Computed values

When the aqueous cleavage of the Si-Si bond of Si(SiH3)(NH2)(OH)-SiH3 (a cluster model of silicon with nitrogen) by water (3 further explicit waters, in pure water, associative path) is calculated with ωB97M-V/SMD//B3LYP-D4 (remark: this method missed its lab check; the change with temperature is unreliable), the Gibbs energy barrier at 80 °C (largest rise from the reactants or any minimum reached first) is 82.7 kJ/mol, the log10 of the Eyring rate per bond in s⁻¹ (80 °C, in pure water) is 0.6, the Gibbs energy barrier at 160 °C (largest rise from the reactants or any minimum reached first) is 97.4 kJ/mol and the log10 of the Eyring rate per bond in s⁻¹ (160 °C, in pure water) is 1.2.

We ran ωB97M-V/SMD//B3LYP-D4 on the aqueous cleavage of the Ga-O bond of GaF2(H2O)-OGa(OH)2(H2O) (a cluster model of Ga2O3) by F⁻ (3 further explicit waters, etchant at 1 mol/L, a path on which the metal first binds the new group) (remark: this method missed its lab check; the change with temperature is unreliable; the metal has fewer neighbors than in many solids, so may react far more easily than its film; the metal may hold too few waters; ωB97M-V's barriers on metals are below measured ones; forms with a further bridge, which can be much lower, were left out) and found that its Gibbs energy barrier at 80 °C (largest rise from the reactants or any minimum reached first) is 31.7 kJ/mol and its log10 of the Eyring rate per bond in s⁻¹ (80 °C, 1 mol/L of etchant) is 8.2.

When the aqueous cleavage of the Si-Br bond of SiH(SiH3)2-Br (a cluster model of silicon after a halogen's etch) by acid hydrolysis with H3O⁺ (3 further explicit waters, etchant at 1 mol/L, associative path) is calculated with ωB97M-V/SMD//B3LYP-D4 (remark: this method missed its lab check; the change with temperature is unreliable; probably too high, as the hydronium must stay beside the bond), the Gibbs energy barrier at 80 °C (largest rise from the reactants or any minimum reached first) is 69.1 kJ/mol, the log10 of the Eyring rate per bond in s⁻¹ (80 °C, 1 mol/L of etchant) is 2.6, the Gibbs energy barrier at 160 °C (largest rise from the reactants or any minimum reached first) is 86.1 kJ/mol and the log10 of the Eyring rate per bond in s⁻¹ (160 °C, 1 mol/L of etchant) is 2.6.

When the aqueous oxidation of the Si-Si bond of Si(SiH3)F2-SiH3 (a cluster model of silicon) by peracetic acid (3 further explicit waters, etchant at 1 mol/L, multistep oxidation) is calculated with ωB97M-V/SMD//B3LYP-D4 (remark: this method missed its lab check; the change with temperature is unreliable), the Gibbs energy barrier at 80 °C (largest rise from the reactants or any minimum reached first) is 68.9 kJ/mol and the log10 of the Eyring rate per bond in s⁻¹ (80 °C, 1 mol/L of etchant) is 2.7.

When the aqueous cleavage of the Si-Ge bond of SiH2F-GeH3 (a cluster model of SiGe) by HF2⁻ (3 further explicit waters, etchant at 1 mol/L, associative path) is calculated with ωB97M-V/SMD//B3LYP-D4 (remark: this method missed its lab check; the change with temperature is unreliable; ωB97M-V's barriers for Ge and SiGe are far above those from measured etch rates), the Gibbs energy barrier at 80 °C (largest rise from the reactants or any minimum reached first) is 54.0 kJ/mol and the log10 of the Eyring rate per bond in s⁻¹ (80 °C, 1 mol/L of etchant) is 4.9.

When the oxidation of the Ge–Si bond in Ge(OSiH3)(SiH3)2-SiH3 (a cluster model of native-oxide-covered SiGe) by aqueous peracetic acid (3 additional explicit water molecules, 1 M etchant, stepwise oxidation) is calculated with ωB97M-V/SMD//B3LYP-D4 (remark: this method missed its lab check; the change with temperature is unreliable; ωB97M-V's barriers for Ge and SiGe are far above those from measured etch rates), the Gibbs energy barrier at 80 °C (largest rise from the reactants or any minimum reached first) is 95.6 kJ/mol and the log10 of the Eyring rate per bond in s⁻¹ (80 °C, 1 mol/L of etchant) is -1.3.

We ran ωB97M-V/SMD//B3LYP-D4 on the aqueous cleavage of the Si-O bond of Si(OH)2-O in the ring Si(OH)2O(SiH2O)4 (a cluster model of SiO2) by OH⁻ (associative pathway, 3 additional explicit waters, etchant concentration 1 mol/L) (remark: this method missed its lab check; the change with temperature is unreliable) and found that its Gibbs energy barrier at 80 °C (largest rise from the reactants or any minimum reached first) is 63.4 kJ/mol and its log10 of the Eyring rate per bond in s⁻¹ (80 °C, 1 mol/L of etchant) is 3.5.

We ran ωB97M-V/SMD//B3LYP-D4 on the aqueous oxidation of the Si-Si bond of Si(SiH3)2F-SiH3 (a cluster model of silicon) by HO2⁻ (3 further explicit waters, etchant at 1 mol/L, multistep oxidation) (remark: this method missed its lab check; the change with temperature is unreliable; rough, as its top isn't a saddle) and found that its Gibbs energy barrier at 80 °C (largest rise from the reactants or any minimum reached first, even off the path) is 29.9 kJ/mol and its log10 of the Eyring rate per bond in s⁻¹ (80 °C, 1 mol/L of etchant) is 8.4.

When the aqueous-phase hydrolysis of the Si-O linkage by H3O⁺ in the SiF3-OSi(OH)2F cluster representing SiO2 (associative pathway, 3 additional explicit waters, etchant concentration 1 mol/L) is calculated with ωB97M-V/SMD//B3LYP-D4 (remark: this method missed its lab check; the change with temperature is unreliable; probably too high, as the hydronium must stay beside the bond), the Gibbs energy barrier at 80 °C (largest rise from the reactants or any minimum reached first) is 79.5 kJ/mol, the log10 of the Eyring rate per bond in s⁻¹ (80 °C, 1 mol/L of etchant) is 1.1, the Gibbs energy barrier at 160 °C (largest rise from the reactants or any minimum reached first) is 97.3 kJ/mol and the log10 of the Eyring rate per bond in s⁻¹ (160 °C, 1 mol/L of etchant) is 1.2.

When the aqueous oxidation of the Si-As bond of Si(OH)3-AsH2 (a cluster model of arsenic-doped silicon) by HO2⁻ (3 additional explicit water molecules, 1 M etchant, stepwise oxidation) is calculated with ωB97M-V/SMD//B3LYP-D4 (remark: this method missed its lab check; the change with temperature is unreliable), the Gibbs energy barrier at 80 °C (largest rise from the reactants or any minimum reached first) is 41.8 kJ/mol and the log10 of the Eyring rate per bond in s⁻¹ (80 °C, 1 mol/L of etchant) is 6.7.

When HF2⁻-induced splitting of WO2(OH)-OWO2OH (WO3 model cluster) at its W–O bond under aqueous conditions (3 additional explicit water molecules, 1 M etchant, pathway in which the metal first binds the incoming group) is calculated with ωB97M-V/SMD//B3LYP-D4 (remark: this method missed its lab check; the change with temperature is unreliable; rough, as its top isn't a saddle; the metal has fewer neighbors than in many solids, so may react far more easily than its film; the metal may hold too few waters; ωB97M-V's barriers on metals are below measured ones; forms with a further bridge, which can be much lower, were left out), the Gibbs energy barrier at 80 °C (largest rise from the reactants or any minimum reached first) is 36.8 kJ/mol and the log10 of the Eyring rate per bond in s⁻¹ (80 °C, 1 mol/L of etchant) is 7.4.

When the aqueous cleavage of the Si-O bond of Si((CH2)3NH2)(OH)2-OSiH3 (a cluster model of a low-k film or a silane's monolayer) by F⁻ (3 further explicit waters, etchant at 1 mol/L, associative path) is calculated with ωB97M-V/SMD//B3LYP-D4 (remark: this method missed its lab check; the change with temperature is unreliable), the Gibbs energy barrier at 80 °C (largest rise from the reactants or any minimum reached first) is 82.8 kJ/mol and the log10 of the Eyring rate per bond in s⁻¹ (80 °C, 1 mol/L of etchant) is 0.6.

When the aqueous cleavage of the Si-N bond of Si(NH2)2F-NHSiH3 (a cluster model of silicon nitride) by OH⁻ (2 further explicit waters, etchant at 1 mol/L, associative path) is calculated with ωB97M-V/SMD//B3LYP-D4 (remark: this method missed its lab check; the change with temperature is unreliable; ωB97M-V's Si-N barriers are far below those from measured etch rates), the Gibbs energy barrier at 80 °C (largest rise from the reactants or any minimum reached first) is 59.6 kJ/mol and the log10 of the Eyring rate per bond in s⁻¹ (80 °C, 1 mol/L of etchant) is 4.1.

When the aqueous cleavage of the Si-O bond of SiF2-O in the ring SiF2O(SiH2O)4 (a cluster model of SiO2) by OH⁻ (associative pathway, 3 additional explicit waters, etchant concentration 1 mol/L) is calculated with ωB97M-V/SMD//B3LYP-D4 (remark: this method missed its lab check; the change with temperature is unreliable), the Gibbs energy barrier at 80 °C (largest rise from the reactants or any minimum reached first) is 66.8 kJ/mol and the log10 of the Eyring rate per bond in s⁻¹ (80 °C, 1 mol/L of etchant) is 3.0.

We ran ωB97M-V/SMD//B3LYP-D4 on the aqueous oxidation of the Si-Si bond of Si(OH)-Si at a corner of a ten-atom cage cut from silicon and capped with H, as on a (111) face (a cluster model of silicon) by H2O2 (3 additional explicit water molecules, 1 M etchant, stepwise oxidation) (remark: this method missed its lab check; the change with temperature is unreliable) and found that its Gibbs energy barrier at 80 °C (largest rise from the reactants or any minimum reached first) is 103.6 kJ/mol and its log10 of the Eyring rate per bond in s⁻¹ (80 °C, 1 mol/L of etchant) is -2.5.

We ran ωB97M-V/SMD//B3LYP-D4 on the breaking of the Si-C bond in a cluster model of SiC or SiCO, Si(CH2SiH3)2F-CH2SiH3, through acid hydrolysis with H3O⁺ in water (3 additional explicit water molecules, 1 M etchant, direct pathway without adduct formation) (remark: this method missed its lab check; the change with temperature is unreliable; probably too high, as the hydronium must stay beside the bond) and found that its Gibbs energy barrier at 80 °C (largest rise from the reactants or any minimum reached first) is 181.5 kJ/mol, its log10 of the Eyring rate per bond in s⁻¹ (80 °C, 1 mol/L of etchant) is -14.0, its Gibbs energy barrier at 160 °C (largest rise from the reactants or any minimum reached first) is 196.5 kJ/mol and its log10 of the Eyring rate per bond in s⁻¹ (160 °C, 1 mol/L of etchant) is -10.7.

We ran ωB97M-V/SMD//B3LYP-D4 on the breaking of the germanium–silicon bond of Ge(OSiH3)(SiH3)2-SiH3, a cluster mimicking SiGe covered by its native oxide, by the HF2⁻ ion in water (associative pathway, 3 additional explicit waters, etchant concentration 1 mol/L) (remark: this method missed its lab check; the change with temperature is unreliable; ωB97M-V's barriers for Ge and SiGe are far above those from measured etch rates) and found that its Gibbs energy barrier at 80 °C (largest rise from the reactants or any minimum reached first) is 155.3 kJ/mol and its log10 of the Eyring rate per bond in s⁻¹ (80 °C, 1 mol/L of etchant) is -10.1.

We ran ωB97M-V/SMD//B3LYP-D4 on the aqueous cleavage of the Hf-O bond of Hf(OH)3-OZr(OH)3 (a cluster model of doped or mixed HfO2) by H2O2 (keeping its O-O bond) (3 additional explicit water molecules, 1 M etchant, pathway in which the metal first binds the incoming group) (remark: this method missed its lab check; the change with temperature is unreliable; the metal has fewer neighbors than in many solids, so may react far more easily than its film; the metal may hold too few waters; ωB97M-V's barriers on metals are below measured ones; forms with a further bridge, which can be much lower, were left out) and found that its Gibbs energy barrier at 80 °C (largest rise from the reactants or any minimum reached first) is 57.7 kJ/mol and its log10 of the Eyring rate per bond in s⁻¹ (80 °C, 1 mol/L of etchant) is 4.3.

We ran ωB97M-V/SMD//B3LYP-D4 on the aqueous cleavage of the Ge-Ge bond of GeH(GeH3)2-GeH3 (a cluster model of germanium) by HF (3 further explicit waters, etchant at 1 mol/L, direct path with no adduct) (remark: this method missed its lab check; the change with temperature is unreliable; ωB97M-V's barriers for Ge and SiGe are far above those from measured etch rates) and found that its Gibbs energy barrier at 80 °C (largest rise from the reactants or any minimum reached first) is 173.8 kJ/mol and its log10 of the Eyring rate per bond in s⁻¹ (80 °C, 1 mol/L of etchant) is -12.8.

We ran ωB97M-V/SMD//B3LYP-D4 on the aqueous reaction Si(NHSiH3)3-NH2 + NH2O⁻ (Si–N scission, SiN_x cluster model) (associative pathway, 3 additional explicit waters, etchant concentration 1 mol/L) (remark: this method missed its lab check; the change with temperature is unreliable; a lower path may exist; ωB97M-V's Si-N barriers are far below those from measured etch rates) and found that its Gibbs energy barrier at 80 °C (largest rise from the reactants or any minimum reached first) is 76.9 kJ/mol and its log10 of the Eyring rate per bond in s⁻¹ (80 °C, 1 mol/L of etchant) is 1.5.

We ran ωB97M-V/SMD//B3LYP-D4 on B–O bond cleavage in BF2-OSi(OH)3 (a borosilicate glass cluster model) by H3PO4 in aqueous solution (associative pathway, 3 additional explicit waters, etchant concentration 1 mol/L) (remark: this method missed its lab check; the change with temperature is unreliable; rough, as its top isn't a saddle) and found that its Gibbs energy barrier at 80 °C (largest rise from the reactants or any minimum reached first) is 74.5 kJ/mol, its log10 of the Eyring rate per bond in s⁻¹ (80 °C, 1 mol/L of etchant) is 1.9, its Gibbs energy barrier at 160 °C (largest rise from the reactants or any minimum reached first) is 74.0 kJ/mol and its log10 of the Eyring rate per bond in s⁻¹ (160 °C, 1 mol/L of etchant) is 4.0.

When Si-H scission by OH⁻ (aq., Si(GeH3)F2-H cluster for SiGe) (associative pathway, 3 additional explicit waters, etchant concentration 1 mol/L) is calculated with ωB97M-V/SMD//B3LYP-D4 (remark: this method missed its lab check; the change with temperature is unreliable; another path, with a much lower barrier, may be taken instead), the Gibbs energy barrier at 80 °C (largest rise from the reactants or any minimum reached first) is 76.0 kJ/mol and the log10 of the Eyring rate per bond in s⁻¹ (80 °C, 1 mol/L of etchant) is 1.6.

When the aqueous cleavage of the Si-O bond of Si(OH)3-OAl(OH)3⁻ (a cluster model of a silicate of Al) by HF (associative pathway, 3 additional explicit waters, etchant concentration 1 mol/L) is calculated with ωB97M-V/SMD//B3LYP-D4 (remark: this method missed its lab check; the change with temperature is unreliable; the metal has fewer neighbors than in many solids, so may react far more easily than its film; the metal may hold too few waters; forms with a further bridge, which can be much lower, were left out), the Gibbs energy barrier at 80 °C (largest rise from the reactants or any minimum reached first) is 73.1 kJ/mol and the log10 of the Eyring rate per bond in s⁻¹ (80 °C, 1 mol/L of etchant) is 2.1.

We ran ωB97M-V/SMD//B3LYP-D4 on the aqueous cleavage of the Si-Si bond of SiF-Si at a corner of a ten-atom cage cut from silicon and capped with H, as on a (111) face (a cluster model of silicon) by F⁻ (associative pathway, 3 additional explicit waters, etchant concentration 1 mol/L) (remark: this method missed its lab check; the change with temperature is unreliable; rough, as its top isn't a saddle; B3LYP-D4 and ωB97M-V disagree, so the saddle may be misplaced) and found that its Gibbs energy barrier at 80 °C (largest rise from the reactants or any minimum reached first) is 80.1 kJ/mol and its log10 of the Eyring rate per bond in s⁻¹ (80 °C, 1 mol/L of etchant) is 1.0.

When HF-induced splitting of Sn(OH)3-OSn(OH)3 (SnO2 model cluster) at its Sn–O bond with H3O⁺ as co-reactant under aqueous conditions (microsolvated by 3 additional H2O, c(preassociated etchant) = 1 mol/L, entering ligand first adds to the metal center) is calculated with ωB97M-V/SMD//B3LYP-D4 (remark: this method missed its lab check; the change with temperature is unreliable; the metal has fewer neighbors than in many solids, so may react far more easily than its film; the metal may hold too few waters; ωB97M-V's barriers on metals are below measured ones; forms with a further bridge, which can be much lower, were left out), the Gibbs energy barrier at 80 °C (largest rise from the reactants or any minimum reached first) is 46.8 kJ/mol and the log10 of the Eyring rate per bond in s⁻¹ (80 °C, 1 mol/L of preassociated etchant) is 5.9.

When OH⁻-induced splitting of Si(CH3)(OH)2-NHSiH3 (SiCN model cluster) at its Si–N bond under aqueous conditions (associative pathway, 3 additional explicit waters, etchant concentration 1 mol/L) is calculated with ωB97M-V/SMD//B3LYP-D4 (remark: this method missed its lab check; the change with temperature is unreliable; ωB97M-V's Si-N barriers are far below those from measured etch rates), the Gibbs energy barrier at 80 °C (largest rise from the reactants or any minimum reached first) is 80.5 kJ/mol and the log10 of the Eyring rate per bond in s⁻¹ (80 °C, 1 mol/L of etchant) is 1.0.

When the aqueous cleavage of the Si-Si bond of SiF-Si at a corner of a ten-atom cage cut from silicon and capped with H, as on a (111) face (a cluster model of silicon) by HF2⁻ (3 further explicit waters, etchant at 1 mol/L, associative path) is calculated with ωB97M-V/SMD//B3LYP-D4 (remark: this method missed its lab check; the change with temperature is unreliable), the Gibbs energy barrier at 80 °C (largest rise from the reactants or any minimum reached first) is 94.7 kJ/mol and the log10 of the Eyring rate per bond in s⁻¹ (80 °C, 1 mol/L of etchant) is -1.1.

When the aqueous cleavage of the Ti-N bond of Ti(OOH)(OH)2-NHTi(OH)3 (a cluster model of titanium nitride in peroxide) by HF with H3O⁺ (microsolvated by 3 additional H2O, c(preassociated etchant) = 1 mol/L, entering ligand first adds to the metal center) is calculated with ωB97M-V/SMD//B3LYP-D4 (remark: this method missed its lab check; the change with temperature is unreliable; rough, as its top isn't a saddle; the metal has fewer neighbors than in many solids, so may react far more easily than its film; the metal may hold too few waters; ωB97M-V's barriers on metals are below measured ones; forms with a further bridge, which can be much lower, were left out), the Gibbs energy barrier at 80 °C (largest rise from the reactants or any minimum reached first) is 28.2 kJ/mol and the log10 of the Eyring rate per bond in s⁻¹ (80 °C, 1 mol/L of preassociated etchant) is 8.7.

When the aqueous oxidation of the Si-Si bond of SiH-Si across the dimer of a nine-atom cage cut from Si(100) and capped with H (a cluster model of silicon) by HO2⁻ (3 additional explicit water molecules, 1 M etchant, stepwise oxidation) is calculated with ωB97M-V/SMD//B3LYP-D4 (remark: this method missed its lab check; the change with temperature is unreliable), the Gibbs energy barrier at 80 °C (largest rise from the reactants or any minimum reached first) is 53.3 kJ/mol and the log10 of the Eyring rate per bond in s⁻¹ (80 °C, 1 mol/L of etchant) is 5.0.

We ran ωB97M-V/SMD//B3LYP-D4 on H2O2-mediated cleavage of the Ge–N bond in aqueous solution (O–O bond preserved, oxidised germanium nitride surface modelled as a Ge(OH)3-NHGe(OH)3 cluster) (associative pathway, 3 additional explicit waters, etchant concentration 1 mol/L) (remark: this method missed its lab check; the change with temperature is unreliable) and found that its Gibbs energy barrier at 80 °C (largest rise from the reactants or any minimum reached first) is 70.5 kJ/mol and its log10 of the Eyring rate per bond in s⁻¹ (80 °C, 1 mol/L of etchant) is 2.4.

When the aqueous cleavage of the In-N bond of In(OH)2(H2O)-NH2 (a cluster model of InN) by water (3 further explicit waters, in pure water, hydrolysis) is calculated with ωB97M-V/SMD//B3LYP-D4 (remark: this method missed its lab check; the change with temperature is unreliable; the metal has fewer neighbors than in many solids, so may react far more easily than its film; the metal may hold too few waters; ωB97M-V's barriers on metals are below measured ones), the Gibbs energy barrier at 80 °C (largest rise from the reactants or any minimum reached first) is 48.0 kJ/mol, the log10 of the Eyring rate per bond in s⁻¹ (80 °C, in pure water) is 5.8, the Gibbs energy barrier at 160 °C (largest rise from the reactants or any minimum reached first) is 61.6 kJ/mol and the log10 of the Eyring rate per bond in s⁻¹ (160 °C, in pure water) is 5.5.

We ran ωB97M-V/SMD//B3LYP-D4 on the aqueous cleavage of the P-O bond of [PH(O)2-OPH(O)2]²⁻ by water (3 further explicit waters, in pure water, associative path) (remark: this method missed its lab check; the change with temperature is unreliable; continuum solvation is poor at so high a charge) and found that its Gibbs energy barrier at 80 °C (largest rise from the reactants or any minimum reached first) is 133.3 kJ/mol, its log10 of the Eyring rate per bond in s⁻¹ (80 °C, in pure water) is -6.9, its Gibbs energy barrier at 160 °C (largest rise from the reactants or any minimum reached first) is 145.9 kJ/mol and its log10 of the Eyring rate per bond in s⁻¹ (160 °C, in pure water) is -4.6.